We ran rev-vdW-DF2//r2SCAN+rVV10 on the etch step *TiCl2 + *O + HF(g) + H2O(g) → *TiCl2-F + *O-H + H2O(g), where F is shared with Ti (HF splitting its H-F bond over TiCl2 and O, with H2O as the proton's relay) on chlorinated rutile TiO2(110), with 2.6 terminal Cl and 2.6 bridging Cl per nm² (at a site where one Ti atom starts bonded to O at 1.83, O at 1.84, O at 1.96, O at 2.01, Cl at 2.47, Cl at 2.50 Å, 1.15 nm² cell) (remark: not checked against measurements; a barrierless path may exist; a higher saddle may lie on the way; includes the strain of a crowded layer; other bonds change too; sensitive to the slab's thickness; the barrier may be largely the molecule's release from another site; the saddle covers only a later part of the step) and found that its maximum energy climb along the path through desorption, from any state to a later one is 1.48 eV.
When the Si_Ru + H_i defect complex in Ru (elemental ruthenium) (space group P6<sub>3</sub>/mmc) (supercell, N<sub>sites</sub> = 96) is calculated with RPBE on rescaled r2SCAN geometries (remark: not checked against measurements; only an order of magnitude, with no vibrational entropy), the base-10 logarithm of the mass-action constant for pair formation at 100 °C (dilute solution, concentrations per host atom) is 1.5 and the base-10 logarithm of the mass-action constant for pair formation at 400 °C (dilute solution, concentrations per host atom) is 1.4.
When the reaction Sn-O + CH3OH → Sn-OCH3 + H-O of one molecule with one Sn-O bond in amorphous SnO2 (at one 2.28 Å bond picked as typical, with the attacked Sn bonded to 6 O, and the leaving O to 3 Sn at angles of 100° and 136° to the bond, in the product) is calculated with r2SCAN+rVV10 (remark: a learned potential made the glass; other bonds change too; the molecule falls apart with no barrier), the net atomic charge on the attacked Sn (Bader) is 2.52 e, the partial charge (Bader) on the leaving O is -1.25 e, the QTAIM charge of the molecule's O atom is -1.24 e and the transferred-H Bader charge is 0.63 e.
When Os replacing Ti (Os<sub>Ti</sub>) in TiSi<sub>2</sub> (titanium disilicide) (space group Fddd) is calculated with optB86b-vdW on r2SCAN geometries (remark: not checked against measurements), the Os impurity formation energy, referenced to bulk Os and bulk Ti is 0.83 eV.
We ran r2SCAN meta-GGA on GaSb (F-43m) with Si replacing 1.56% of the Sb atoms (2.7×10²⁰ cm⁻³) (ordered neutral dopants, r2SCAN+rVV10 lattice parameters of the pristine host, spin-orbit coupling neglected) (remark: not checked against measurements) and found that its hole Fermi energy E<sub>v</sub> − E<sub>F</sub> of the undoped host at equal hole density in the rigid-band approximation is 0.163 eV and its g(E<sub>F</sub>) of the undoped host in the rigid-band model at equal hole concentration is 2.6e+21 per eV per cm³.
When a Si–B defect pair (Si<sub>C</sub>–B<sub>C</sub>) in 4H-carborundum (4H polytype, charge -1, on the C site with 4 Si at 1.89 Å, atom: Si with 4 Si at 2.14 to 2.15 Å, part of the defect) is calculated with r2SCAN ΔSCF (remark: such values missed their lab check; the frozen core may make Si's shifts 10 to 20% too large), the Si 2p core-level binding energy shift relative to the average over Si sites in the perfect crystal is -3.61 eV, the initial-state term of ΔE<sub>B</sub>(Si 2p) (reference: mean over Si sites in the perfect lattice) is -3.27 eV and the final-state term of the Si 2p CLS (referenced to the mean of all Si sites in the defect-free bulk) is -0.34 eV.
We ran r2SCAN with HSE06 band edges on Pd replacing Al (Pd<sub>Al</sub>) in normal spinel magnesium aluminium oxide (best-case growth conditions for incorporation, μ_Pd = -0.08 eV and μ_Al = -6.77 eV with the elemental standard states as zero) (remark: an unsure finite-size correction; not checked against measurements) and found that its formation energy (charge -3, Fermi level at VBM) is 17.32 eV.
When Os replacing Ge (Os<sub>Ge</sub>) in rutile germanium oxide (space group P4<sub>2</sub>/mnm) (charge 0, spin 1, about D2h symmetry, nucleus: O with 2 Ge at 1.86 to 1.89 Å and 1 Os at 1.97 Å, 1.97 Å from the atom with the most spin, mean of 4 alike) is calculated with DD-PBE0 on HSE06 geometries, the ¹⁷O Fermi contact term is -2.99 MHz, the anisotropic ¹⁷O hyperfine coupling constant b (A∥ = a + 2b) is -6.76 MHz, the ¹⁷O quadrupole coupling constant is 6.66 MHz and the Voronoi spin population of the atom is 0.079 electrons.
We ran r2SCAN+rVV10 with HSE06 band edges on Au replacing Mo (Au<sub>Mo</sub>) in alpha-molybdic oxide (space group Pnma) (best-case growth conditions for incorporation, μ_Au = 0 eV and μ_Mo = -4.98 eV with the elemental standard states as zero) (remark: an unsure finite-size correction; not checked against measurements) and found that its formation energy (charge -5, Fermi level at VBM) is 18.67 eV.
When Li replacing Hf (Li<sub>Hf</sub>) in HfO<sub>2</sub> (hafnium dioxide) (space group P4<sub>2</sub>/nmc) is calculated with HSE06 hybrid DFT, the Li–O nearest-neighbour bond length for charge -3 is 2.15 Å and the displacement of Li from the lattice site in charge state -3 is 0.01 Å.
When As replacing Zr (As<sub>Zr</sub>) in monoclinic zirconium oxide (net magnetization 1 μB (q = 0), 0 μB (q = -1)) is calculated with DD-r2SCAN (remark: one charge is never the lowest (negative U); the host also self-traps holes; such barriers missed their lab check, and real ones can be far lower), the classical h⁺ capture barrier (CCD curve crossing, q<sub>initial</sub> = -1) is 0.60 eV and the Marcus-theory energy barrier to hole capture, initial charge -1 is 0.20 eV.
We ran HSE06 hybrid DFT on interstitial Cu in Ga7AlAs8 (space group F-43m) (an ordered alloy, with the pure elements as reservoirs) (remark: a lower state may be missing; not checked against measurements) and found that its defect formation energy E^f for a mid-gap Fermi level is 1.33 eV, its favoured charge state with the Fermi energy at the middle of the band gap is 1 e and its formation energy (charge +1, Fermi level at VBM) is 0.59 eV.